First-principles data

When the second intermediate in the aqueous cleavage of the Ge-Ge bond of GeH(GeH3)(OH)-GeH3 (a cluster model of germanium) by HF with H3O⁺ (3 further explicit waters, etchant at 1 mol/L, its parts already together, associative path; at this point: with the bond broken and a new group on the center) is calculated with B3LYP-D4/C-PCM, the germanium–germanium separation along the bond to the leaving group is 4.177 Å, the Ge–F bond distance (new bond) is 1.825 Å and the bond angle between the newly attached and departing groups is 87 degrees.
We ran HSE06 on r2SCAN geometries on an O atom (bonded to 2 In and 1 Ga; 2.89 Å from the defect) at an O vacancy (charge +2; the missing O was bonded to 1 In and 2 Ga; nearest metals Ga at 2.0 Å, In at 2.6 Å, Zn at 2.8 Å, Ga at 2.8 Å and Ga at 3.2 Å) in low-density a-InGaZnO<sub>4</sub> (ρ = 5.24 g/cm³) (remark: such values missed their lab check; a learned potential made the glass; includes a lasting rearrangement of the glass) and found that its ¹⁷O quadrupolar coupling constant C_Q is 5.34 MHz.